crystal; symmetry; system; functional; modulus of rigidity (G) [GPa]; Young's modulus [GPa]
Pt4Ge2SiB; P21, No. 4; -; DFT (PBEsol); 62; 164
Mg9ScZr8N18; C2/m, No. 12; -; DFT (r2SCAN); 127; 310
Zr4Si5Se3; P4mm, No. 99; -; DFT (PBEsol); 67; 170
rock-salt erbium antimonide; Fm-3m, No. 225; -; r2SCAN+rVV10; 44; 109
TaV4C5; I4/m, No. 87; -; DFT (r2SCAN); 211; 517
CdPa2O6; P-31m, No. 162; treated as non-magnetic; DFT (r2SCAN); 22.2; 62.2
Li10Sr5Ge4SiO20; P1; -; DFT (r2SCAN); 53; 133
Ho8Mg5Ni6; P4/mbm; -; DFT (r2SCAN); 24; 62